First-principles data

AlEt₃ adsorbed on clean Pd(111), coverage 0.95 per nm², reacted: split into AlC2H5 (on Pd) and 2 × C2H5 (on Pd), 2 Al-C bonds opened by rev-vdW-DF2 (remark: the same calculation in r2SCAN+rVV10 missed its lab check; counts from the monomer, though the vapour can be largely dimers; other products may be lower) → reactive adsorption energy from the gas (negative if exothermic) -3.13 eV
SiH(NMe2)3 adsorbed on hydroxylated bixbyite In2O3(111), with 3.4 bridging OH per nm², coverage 0.56 per nm², reacted: split into SiC4H12N2 (on O) and C2H7N (unbound), 1 Si-H and 1 Si-N bonds opened and 1 N-H bond formed by RPBE-D3//r2SCAN+rVV10 (remark: not checked against measurements; electrons probably enter the slab's conduction band, so it's sensitive to the cell and method; other products may be lower) → reactive adsorption energy from the gas (negative if exothermic) -2.29 eV
InMe3 adsorbed on GaN(0001), with three F for every four top Ga atoms, coverage 0.95 per nm², reacted: split into InC2H6 (on F and Ga) and CH3 (on Ga), 1 In-C bond opened by HSE06-D3//r2SCAN+rVV10 (remark: not checked against measurements; the slab has an unscreened polarization field) → reactive adsorption energy from the gas (negative if exothermic) -3.91 eV
SiH2I2 on Cl-terminated Si0.5Ge0.5(100)-(2×1), with one Cl per dimer atom, coverage 0.82 per nm², reacted: split into SiH2ClI (with Cl from the surface, unbound) and I (on Ge), 1 I-Si bond opened by r2SCAN+rVV10 (remark: not checked against measurements; one random arrangement of the alloy; other products may be lower) → reactive adsorption energy from the gas (negative if exothermic) -0.70 eV
hydroxylated anatase TiO2(001) (4.7 terminal OH per nm²) with adsorbed CF, coverage 0.78 per nm², reacted: split into CO (with O from the surface, unbound) and F (on Ti), 1 C-F bond opened by HSE06-D3//r2SCAN+rVV10 (remark: not checked against measurements; electrons probably enter the slab's conduction band, so it's sensitive to the cell and method; the real surface's reconstruction is left out; other products may be lower) → reactive adsorption energy from the gas (negative if exothermic) -4.13 eV
Ta(NMe2)5 adsorbed on bare NiSi(010), in the setting Pnma, whose b is the shortest axis, coverage 0.44 per nm², reacted: split into TaC8H24N4 (on Ni and Si) and C2H6N (on Ni and Si), 1 Ta-N bond opened by vdW-DF2 (remark: not checked against measurements; the product may have another structure in this method; the thin slab distorts; the surface is metastable, as it has a lower form; other products may be lower) → reactive adsorption energy from the gas (negative if exothermic) -0.81 eV
W(CO)6 adsorbed on amine-functionalized monoclinic HfO2(001) with bridging NH2 and bridging OH at 3.8 and 3.8 per nm², respectively, coverage 0.95 per nm², reacted: WC6H2NO6 (with NH2 from the surface, on Hf) by rev-vdW-DF2//r2SCAN+rVV10 (remark: not checked against measurements; the surface is metastable, as it has a lower form; other products may be lower) → reactive adsorption energy from the gas (negative if exothermic) -0.70 eV
SiMe3Cl adsorbed on fluorinated bixbyite Y2O3(111), with 9.3 F per nm², coverage 0.52 per nm², reacted: split into SiC3H9 (on O) and Cl (on Y), 1 Si-Cl bond opened by HSE06-D3//r2SCAN+rVV10 (remark: not checked against measurements; one of several forms of this termination; other products may be lower) → reactive adsorption energy from the gas (negative if exothermic) -2.10 eV
BCl3 on F/H-terminated AlN(10-10) (one F atop every surface Al, one H atop every surface N), coverage 1.08 per nm², reacted: split into BFCl2 (with F from the surface, unbound) and Cl (on Al), 1 B-Cl bond opened by HSE06-D3//r2SCAN+rVV10 (remark: not checked against measurements; other products may be lower) → reactive adsorption energy from the gas (negative if exothermic) -0.87 eV
XeF2 on clean hexagonal La2O3(0001), coverage 0.83 per nm², reacted: split into Xe (on La) and 2 × F (on La), 2 Xe-F bonds opened by r2SCAN+rVV10 (remark: not checked against measurements; other products may be lower) → reactive adsorption energy from the gas (negative if exothermic) -4.43 eV
B2H6 on clean Ti(0001), coverage 0.84 per nm², reacted: split into BH2 (on Ti), BH3 (on Ti) and H (on Ti), 3 B-H bonds opened by RPBE (remark: the same calculation in r2SCAN+rVV10 missed its lab check; the slab's magnetism is unchecked) → reactive adsorption energy from the gas (negative if exothermic) -3.66 eV
MoCl5 on fluorinated wurtzite ZnO(10-10) with 11.9 F/nm², coverage 0.75 per nm², reacted: split into MoCl4 (on O and Zn) and Cl (on Zn), 1 Mo-Cl bond opened by r2SCAN+rVV10 (remark: not checked against measurements; the surface is metastable, as it has a lower form; other products may be lower) → reactive adsorption energy from the gas (negative if exothermic) -2.59 eV
Zr(NEtMe)4 adsorbed on hydroxylated β-Ga2O3(010), with 5.8 terminal OH and 5.8 bridging OH per nm², coverage 0.49 per nm², reacted: ZrC12H34N4 (with H2 from the surface, on O) by r2SCAN+rVV10 (remark: not checked against measurements; other products may be lower) → reactive adsorption energy from the gas (negative if exothermic) -2.86 eV
InMe3 adsorbed on bare amorphous Al2O3, coverage 0.90 per nm², reacted: split into InC2H6 (on O) and CH3 (on Al), 1 In-C bond opened by HSE06-D3//r2SCAN+rVV10 (remark: not checked against measurements; one small patch, and a learned potential made the glass; other products may be lower) → reactive adsorption energy from the gas (negative if exothermic) -2.35 eV
Ti(NMe2)4 adsorbed on fluorinated rutile SnO2(110), with 4.7 terminal F and 4.7 bridging F per nm², coverage 0.78 per nm², reacted: its Ti on 2 F, rearranged, and in the adsorbate 1 Ti-N bond opened and 1 N-N bond formed by RPBE-D3//r2SCAN+rVV10 (remark: not checked against measurements; electrons probably enter the slab's conduction band, so it's sensitive to the cell and method; depends on the slab's thickness; other products may be lower) → reactive adsorption energy from the gas (negative if exothermic) -2.99 eV
ZrCl4 on bare Si(111)-(2×2) featuring adatoms and rest atoms, coverage 0.65 per nm², reacted: split into ZrCl3 (on Si) and Cl (on Si), 1 Zr-Cl bond opened by HSE06-D3//r2SCAN+rVV10 (remark: the same calculation in r2SCAN+rVV10 missed its lab check; other products may be lower) → reactive adsorption energy from the gas (negative if exothermic) -2.05 eV